Computed values

crystal & symmetry & case & functional & remark & result \\
\hline
Au$_{2}$AgIn$_{2}$Sn & P$\bar{4}$m2, #115 & - & HSE12s & without LO-TO splitting & highest zone-center phonon 146 cm⁻¹ \\
GaAl$_{2}$P$_{2}$Sb & Imm2, #44 & - & DFT-PBEsol & - & longitudinal speed of sound in a polycrystal 5.823 km/s; transverse speed of sound in a polycrystal 3.271 km/s; elastic Debye temperature 381.7 K \\
AgCuAl$_{4}$ & P4/mmm, #123 & constrained to the AgCuGa$_{4}$ lattice & r2SCAN+D3(BJ) & - & calculated band gap 0.0 eV \\
NaTlCdTe$_{2}$ & C2/m, #12 & - & DFT-r2SCAN & - & transverse speed of sound in a polycrystal 1.286 km/s; elastic Debye temperature 131.9 K \\